Simulation summary

When tetrakis(dimethylamido)hafnium adsorbed on a full inhibitor layer of butylphosphonic acid (bound by BuPO3H2 + OH* → PC4H10O3* + H2O; 0.7 per nm²) on methylated a-SiO2 representing SiOCH, with surface densities of 2.8 nm⁻² for Si-CH3 and 1.4 nm⁻² for OH (in-plane cell area 1.45 nm², pressure of the gas 10 Pa) is calculated with transition-state theory on HSE06-D3(BJ)//r²SCAN+rVV10 (remark: not checked against measurements; one patch of a glass that a learned potential made; the slab may have a lower form; with estimated vibrations), the common logarithm of the fraction of sites occupied by the intact molecule at equilibrium at 250 °C, disregarding reactions is -7.6.